Simulation summary

Crystal & Case & Theory & Remark & Uncorrected E$_{form}$ of the added H (reference H$_{2}$, 0 K) [eV] \\
\hline
short-circuited TiN(111)/wz-Al$_{0.67}$Sc$_{0.33}$N(0001)/TiN(111) heterostructure with each electrode terminated by its Ti plane & 8 cation planes thick, ordered alloy with zigzag chains of the rarer cation, rock-salt TiN strained to fit the film, abrupt single-domain model, polarized from bottom to top, with one added H atom in the layer of cation plane 6 from the bottom, one per 55 Å², neutral cell & PBEsol with a finer k-mesh on r2SCAN+rVV10 geometries & not checked against measurements; the electrode is strained by up to 5.6% & 0.98 \\